DFT results

gas-phase DEA channel SiH₃(OCH₂CF₃) + e⁻ → SiH₃⁻ + OCH₂CF₃
functional: CCSD(T)//ωB97X-D3(BJ)
remark: not checked against measurements
thermochemical threshold energy at 0 K: 3.43 eV